We ran DFT-r2SCAN on triclinic TiV5 (#2) and found that its density of states at the Fermi level is 1.01 per eV per atom.
We ran DFT-r2SCAN on orthorhombic Fe4Ge4Zr3 (#71) and found that its density of states at the Fermi level is 0.49 per eV per atom.
When Ba4NTe2 (I4/mmm) is calculated with r2SCAN+rVV10, the density of states at the Fermi level is 0.49 per eV per atom.
We ran DFT-r2SCAN on hexagonal NpPt3 (#194) and found that its density of states at the Fermi level is 0.33 per eV per atom.
When tetragonal As2ScY (#123) is calculated with DFT-r2SCAN, the density of states at the Fermi level is 0.086 per eV per atom.
We ran DFT-r2SCAN on AgAl3 (P-1) and found that its density of states at the Fermi level is 0.32 per eV per atom.
We ran DFT-r2SCAN on Pd5Pt2 (C2/m) and found that its density of states at the Fermi level is 1.41 per eV per atom.
We ran DFT-r2SCAN on hexagonal MnSiZr (#189) and found that its density of states at the Fermi level is 0.40 per eV per atom.
We ran DFT-r2SCAN on orthorhombic Sn2VZr8 (#71) and found that its density of states at the Fermi level is 0.80 per eV per atom.
When orthorhombic S4Sc3Y (#65) is calculated with DFT-r2SCAN, the density of states at the Fermi level is 0.50 per eV per atom.
When tetragonal Al4Ca2MgPt3 (#115) is calculated with DFT-r2SCAN, the density of states at the Fermi level is 0.48 per eV per atom.
We ran DFT-r2SCAN on tetragonal BaGe2MgPd (#119) and found that its density of states at the Fermi level is 0.38 per eV per atom.
When Ce6Os2Pb (C2/m) is calculated with DFT-r2SCAN, the density of states at the Fermi level is 1.73 per eV per atom.
When Ni6Zn5Sn (Cmmm) is calculated with DFT-r2SCAN, the density of states at the Fermi level is 0.38 per eV per atom.
When Au8Zn3In2 (Cmmm) is calculated with DFT-r2SCAN, the density of states at the Fermi level is 0.34 per eV per atom.
When orthorhombic AlLaMgNi (#36) is calculated with DFT-r2SCAN, the density of states at the Fermi level is 0.36 per eV per atom.
We ran DFT-r2SCAN on monoclinic AuInLa2Ru (#11) and found that its density of states at the Fermi level is 0.54 per eV per atom.
We ran DFT-r2SCAN on orthorhombic CaGa5Rh2 (#71) and found that its density of states at the Fermi level is 0.37 per eV per atom.
We ran DFT-r2SCAN on orthorhombic AuNb2W (#65) and found that its density of states at the Fermi level is 0.59 per eV per atom.
When tetragonal Bi4InPd15 (#123) is calculated with DFT-r2SCAN, the density of states at the Fermi level is 0.60 per eV per atom.
When monoclinic Co3Ge5Sc2 (#15) is calculated with DFT-r2SCAN, the density of states at the Fermi level is 0.35 per eV per atom.
When orthorhombic CoGe2La5 (#55) is calculated with DFT-r2SCAN, the density of states at the Fermi level is 0.57 per eV per atom.
When Pd2ZnAl3 (P4/mmm) is calculated with DFT-r2SCAN, the density of states at the Fermi level is 0.18 per eV per atom.
When orthorhombic InScZr2 (#63) is calculated with DFT-r2SCAN, the density of states at the Fermi level is 0.76 per eV per atom.
We ran DFT-r2SCAN on cubic Co3NPt (#221) and found that its density of states at the Fermi level is 0.86 per eV per atom.
When trigonal CuPt2Si2Sr (#164) is calculated with DFT-r2SCAN, the density of states at the Fermi level is 0.31 per eV per atom.
We ran DFT-r2SCAN on orthorhombic As2Hf3 (#62) and found that its density of states at the Fermi level is 0.40 per eV per atom.
We ran DFT-r2SCAN on SrAu2In3 (C2/m) and found that its density of states at the Fermi level is 0.36 per eV per atom.
We ran DFT-r2SCAN on orthorhombic NiPd (#63) and found that its density of states at the Fermi level is 1.28 per eV per atom.
We ran DFT-r2SCAN on trigonal Al4C3OTi8 (#164) and found that its density of states at the Fermi level is 0.35 per eV per atom.
We ran DFT-r2SCAN on Sc2MnNi9 (P4/mmm) and found that its density of states at the Fermi level is 0.58 per eV per atom.
When orthorhombic AsNb2Pd8 (#71) is calculated with DFT-r2SCAN, the density of states at the Fermi level is 0.47 per eV per atom.